Computed values

Q: What does r2SCAN+U give for MgMnF5 (space group P-1)?
A: The mass density is 3.32 g/cm³ and the E_hull (compound itself excluded from the hull) is 34 meV atom⁻¹.

Task: estimate the r2SCAN+rVV10 result for monoclinic PtBrCl (space group P2_1).
Answer: mass density 7.21 g/cm³ and cohesive energy 3.39 eV atom⁻¹

Task: estimate the r2SCAN result for monoclinic RbCuCr2O8 (space group C2/m).
Answer: mass density 3.49 g/cm³, E_hull (compound itself excluded from the hull) 27 meV atom⁻¹ and cohesive energy 4.49 eV atom⁻¹

Q: What does r2SCAN give for hexagonal K2LiBi (space group P6/mmm)?
A: The mass density is 2.61 g/cm³, the E_hull (compound itself excluded from the hull) is 101 meV atom⁻¹ and the cohesive energy is 1.85 eV atom⁻¹.

Task: estimate the r2SCAN+rVV10 result for tetragonal MgAl2SnAs4 (space group I-4).
Answer: mass density 4.15 g/cm³, E_hull (compound itself excluded from the hull) 11 meV atom⁻¹ and cohesive energy 3.62 eV atom⁻¹

Task: estimate the r2SCAN result for tetragonal ThMnGe (space group P4/nmm).
Answer: mass density 9.21 g/cm³, E_hull (compound itself excluded from the hull) 33 meV atom⁻¹, cohesive energy 4.92 eV atom⁻¹ and DOS(EF) 0.32 per eV per atom

Task: estimate the r2SCAN result for LuCo2Ge2 (space group I4/mmm).
Answer: mass density 9.69 g/cm³, E_hull (compound itself excluded from the hull) -51 meV atom⁻¹, cohesive energy 4.80 eV atom⁻¹ and DOS(EF) 0.42 per eV per atom

Task: estimate the r2SCAN result for Na2BeB2O5 (space group C2/c).
Answer: mass density 2.53 g/cm³, E_hull (compound itself excluded from the hull) -14 meV atom⁻¹ and cohesive energy 5.81 eV atom⁻¹

Q: What does PBEsol give for monoclinic AgBiOBr2 (space group P2_1/m)?
A: The mass density is 7.57 g/cm³.

Task: estimate the r2SCAN result for tetragonal LaInSb2 (space group P4/nmm).
Answer: mass density 6.88 g/cm³, E_hull (compound itself excluded from the hull) 193 meV atom⁻¹, cohesive energy 3.55 eV atom⁻¹ and DOS(EF) 0.58 per eV per atom

Q: What does r2SCAN give for hexagonal BaCa2Zn3Si3 (space group P-6m2)?
A: The mass density is 3.98 g/cm³, the E_hull (compound itself excluded from the hull) is 35 meV atom⁻¹, the cohesive energy is 3.21 eV atom⁻¹ and the DOS(EF) is 0.43 per eV per atom.

Q: What does r2SCAN give for Mn2VF6 (space group C2/m)?
A: The mass density is 3.96 g/cm³, the E_hull (compound itself excluded from the hull) is 2 meV atom⁻¹ and the cohesive energy is 4.76 eV atom⁻¹.